DFT results

compound  space group  case  method  remark  result
SrY2O4  Cmcm  electrons  HSE06 + SOC  -  Seebeck coefficient at 600 K (doping 1e+18 per cm³) -549 μV/K; Seebeck coefficient at 600 K (doping 1e+19 per cm³) -352 μV/K; Seebeck coefficient at 600 K (doping 1e+20 per cm³) -167 μV/K; Seebeck coefficient at 600 K (doping 1e+21 per cm³) -48 μV/K
Li8 Nb7 O24 Ta1  R3, no. 146  electrons  HSE06 + SOC  -  Seebeck coefficient at 600 K (doping 1e+18 per cm³) -806 μV/K; Seebeck coefficient at 600 K (doping 1e+19 per cm³) -608 μV/K; Seebeck coefficient at 600 K (doping 1e+20 per cm³) -410 μV/K; Seebeck coefficient at 600 K (doping 1e+21 per cm³) -218 μV/K
Ba1 F10 Zr2  C2/c, no. 15  holes  r2SCAN + SOC  The holes are so heavy that they may hop rather than move in bands, which the calculation assumes  Seebeck coefficient at 600 K (doping 1e+18 per cm³) 847 μV/K; Seebeck coefficient at 600 K (doping 1e+19 per cm³) 649 μV/K; Seebeck coefficient at 600 K (doping 1e+20 per cm³) 451 μV/K; Seebeck coefficient at 600 K (doping 1e+21 per cm³) 254 μV/K
Mg3 O7 Sn2  Cmc21, no. 36  electrons  r2SCAN + SOC  -  Seebeck coefficient at 600 K (doping 1e+18 per cm³) -441 μV/K; Seebeck coefficient at 600 K (doping 1e+19 per cm³) -248 μV/K; Seebeck coefficient at 600 K (doping 1e+20 per cm³) -90 μV/K
As1 In3 Te4 Zn1  P1, no. 1  holes  r2SCAN + SOC  The undoped crystal's own electrons and holes change the coefficient by 10 μV/K or more up to 10¹⁸ per cm³ at 900 K, and the second set's often at heavier doping and lower temperature too. Those values hang on the gap, and on giving electrons and holes the same relaxation time. r2SCAN usually makes a gap too narrow. HSE06 gives these bands a gap of 1.20 eV  Seebeck coefficient at 600 K (doping 1e+18 per cm³) 554 μV/K; Seebeck coefficient at 600 K (doping 1e+19 per cm³) 358 μV/K; Seebeck coefficient at 600 K (doping 1e+20 per cm³) 177 μV/K; Seebeck coefficient at 600 K (doping 1e+21 per cm³) 58 μV/K
Sr2ZrO4  Pbam  holes  HSE06 + SOC  -  Seebeck coefficient at 600 K (doping 1e+18 per cm³) 760 μV/K; Seebeck coefficient at 600 K (doping 1e+19 per cm³) 562 μV/K; Seebeck coefficient at 600 K (doping 1e+20 per cm³) 365 μV/K; Seebeck coefficient at 600 K (doping 1e+21 per cm³) 178 μV/K
Ca2 O10 Si2 Sn1 Ti1  P-1, no. 2  holes  r2SCAN + SOC  -  Seebeck coefficient at 600 K (doping 1e+18 per cm³) 801 μV/K; Seebeck coefficient at 600 K (doping 1e+19 per cm³) 603 μV/K; Seebeck coefficient at 600 K (doping 1e+20 per cm³) 404 μV/K; Seebeck coefficient at 600 K (doping 1e+21 per cm³) 204 μV/K
B1 Bi3 O9 Te1  P63, no. 173  holes  HSE06 + SOC  -  Seebeck coefficient at 600 K (doping 1e+18 per cm³) 691 μV/K; Seebeck coefficient at 600 K (doping 1e+19 per cm³) 493 μV/K; Seebeck coefficient at 600 K (doping 1e+20 per cm³) 299 μV/K; Seebeck coefficient at 600 K (doping 1e+21 per cm³) 129 μV/K
stannite copper cadmium tin selenide  -  electrons  r2SCAN + SOC  The undoped crystal's own electrons and holes change the coefficient by 10 μV/K or more up to 10¹⁸ per cm³ at 300 K, up to 10¹⁹ at 600 K and up to 10¹⁹ at 900 K, and the second set's often at heavier doping and lower temperature too. Those values hang on the gap, and on giving electrons and holes the same relaxation time. r2SCAN can close a real gap  Seebeck coefficient at 600 K (doping 1e+18 per cm³) -58 μV/K; Seebeck coefficient at 600 K (doping 1e+19 per cm³) -85 μV/K; Seebeck coefficient at 600 K (doping 1e+20 per cm³) -79 μV/K
wurtzite gallium arsenide  P63mc, no. 186  holes  HSE06 + SOC  -  Seebeck coefficient at 600 K (doping 1e+18 per cm³) 503 μV/K; Seebeck coefficient at 600 K (doping 1e+19 per cm³) 313 μV/K; Seebeck coefficient at 600 K (doping 1e+20 per cm³) 155 μV/K; Seebeck coefficient at 600 K (doping 1e+21 per cm³) 60 μV/K
Bi1 In2 Te4  P4/nnc, no. 126  electrons  r2SCAN + SOC  The undoped crystal's own electrons and holes change the coefficient by 10 μV/K or more up to 10¹⁸ per cm³ at 600 K and up to 10¹⁹ at 900 K, and the second set's often at heavier doping and lower temperature too. Those values, of which some even have their sign reversed, hang on the gap, and on giving electrons and holes the same relaxation time. r2SCAN usually makes a gap too narrow. HSE06 gives these bands a gap of 1.17 eV  Seebeck coefficient at 600 K (doping 1e+18 per cm³) -700 μV/K; Seebeck coefficient at 600 K (doping 1e+19 per cm³) -515 μV/K; Seebeck coefficient at 600 K (doping 1e+20 per cm³) -316 μV/K; Seebeck coefficient at 600 K (doping 1e+21 per cm³) -116 μV/K
hexagonal barium zirconium selenide  -  electrons  HSE06 + SOC  -  Seebeck coefficient at 600 K (doping 1e+18 per cm³) 5 μV/K; Seebeck coefficient at 600 K (doping 1e+19 per cm³) -48 μV/K; Seebeck coefficient at 600 K (doping 1e+20 per cm³) -101 μV/K
wurtzite-stannite Ag2HgSnSe4  -  electrons  HSE06 + SOC  -  Seebeck coefficient at 600 K (doping 1e+18 per cm³) -246 μV/K; Seebeck coefficient at 600 K (doping 1e+19 per cm³) -107 μV/K
BaGaAlS4  P4/nbm  electrons  r2SCAN + SOC  -  Seebeck coefficient at 600 K (doping 1e+18 per cm³) -472 μV/K; Seebeck coefficient at 600 K (doping 1e+19 per cm³) -277 μV/K; Seebeck coefficient at 600 K (doping 1e+20 per cm³) -112 μV/K
Al3 Cu1 Se5  P1, no. 1  electrons  r2SCAN + SOC  -  Seebeck coefficient at 600 K (doping 1e+18 per cm³) -462 μV/K; Seebeck coefficient at 600 K (doping 1e+19 per cm³) -282 μV/K; Seebeck coefficient at 600 K (doping 1e+20 per cm³) -162 μV/K; Seebeck coefficient at 600 K (doping 1e+21 per cm³) -55 μV/K
Li2BaMg2Ge2  R-3m  holes  r2SCAN + SOC  The undoped crystal's own electrons and holes change the coefficient by 10 μV/K or more up to 10²⁰ per cm³ at 300 K, up to 10²⁰ at 600 K and up to 10²⁰ at 900 K, and the second set's often at heavier doping and lower temperature too. Those values, of which some even have their sign reversed, hang on the overlap, and on giving electrons and holes the same relaxation time. r2SCAN can close a real gap. HSE06 gives these bands no gap  Seebeck coefficient at 600 K (doping 1e+18 per cm³) -36 μV/K; Seebeck coefficient at 600 K (doping 1e+19 per cm³) -32 μV/K; Seebeck coefficient at 600 K (doping 1e+20 per cm³) 11 μV/K; Seebeck coefficient at 600 K (doping 1e+21 per cm³) 51 μV/K
CaAs2O6  P-31m  electrons  r2SCAN + SOC  -  Seebeck coefficient at 600 K (doping 1e+18 per cm³) -492 μV/K; Seebeck coefficient at 600 K (doping 1e+19 per cm³) -297 μV/K; Seebeck coefficient at 600 K (doping 1e+20 per cm³) -124 μV/K
Se3 Si1 Tl2  P-1, no. 2  electrons  r2SCAN + SOC  -  Seebeck coefficient at 600 K (doping 1e+18 per cm³) -668 μV/K; Seebeck coefficient at 600 K (doping 1e+19 per cm³) -470 μV/K; Seebeck coefficient at 600 K (doping 1e+20 per cm³) -277 μV/K; Seebeck coefficient at 600 K (doping 1e+21 per cm³) -101 μV/K
C16H8Cl2Cu2N4O2  P-1, no. 2  electrons  HSE06 + SOC  The electrons are so heavy that they may hop rather than move in bands, which the calculation assumes  Seebeck coefficient at 600 K (doping 1e+18 per cm³) -343 μV/K; Seebeck coefficient at 600 K (doping 1e+19 per cm³) -504 μV/K; Seebeck coefficient at 600 K (doping 1e+20 per cm³) -311 μV/K; Seebeck coefficient at 600 K (doping 1e+21 per cm³) -103 μV/K
Ag2CuAsSe4  I-4  holes  r2SCAN + SOC  The undoped crystal's own electrons and holes change the coefficient by 10 μV/K or more up to 10¹⁹ per cm³ at 300 K, up to 10²⁰ at 600 K and up to 10²⁰ at 900 K, and the second set's often at heavier doping and lower temperature too. Those values, of which some even have their sign reversed, hang on the gap, and on giving electrons and holes the same relaxation time. r2SCAN can close a real gap. HSE06 gives these bands a gap of 0.41 eV  Seebeck coefficient at 600 K (doping 1e+18 per cm³) -20 μV/K; Seebeck coefficient at 600 K (doping 1e+19 per cm³) 17 μV/K; Seebeck coefficient at 600 K (doping 1e+20 per cm³) 184 μV/K; Seebeck coefficient at 600 K (doping 1e+21 per cm³) 108 μV/K
Ba1 P2 Si2  P42mc, no. 105  holes  HSE06 + SOC  -  Seebeck coefficient at 600 K (doping 1e+18 per cm³) 437 μV/K; Seebeck coefficient at 600 K (doping 1e+19 per cm³) 245 μV/K; Seebeck coefficient at 600 K (doping 1e+20 per cm³) 93 μV/K
Cr2 O8 Pb1 Tl2  R-3m, no. 166  electrons  r2SCAN + SOC  -  Seebeck coefficient at 600 K (doping 1e+18 per cm³) -666 μV/K; Seebeck coefficient at 600 K (doping 1e+19 per cm³) -468 μV/K; Seebeck coefficient at 600 K (doping 1e+20 per cm³) -270 μV/K; Seebeck coefficient at 600 K (doping 1e+21 per cm³) -98 μV/K
pyrochlore Pt2In2O7  -  holes  r2SCAN + SOC  -  Seebeck coefficient at 600 K (doping 1e+18 per cm³) 723 μV/K; Seebeck coefficient at 600 K (doping 1e+19 per cm³) 525 μV/K; Seebeck coefficient at 600 K (doping 1e+20 per cm³) 330 μV/K; Seebeck coefficient at 600 K (doping 1e+21 per cm³) 160 μV/K
xenotime-type scandium phosphate  -  electrons  HSE06 + SOC  -  Seebeck coefficient at 600 K (doping 1e+18 per cm³) -851 μV/K; Seebeck coefficient at 600 K (doping 1e+19 per cm³) -653 μV/K; Seebeck coefficient at 600 K (doping 1e+20 per cm³) -454 μV/K; Seebeck coefficient at 600 K (doping 1e+21 per cm³) -255 μV/K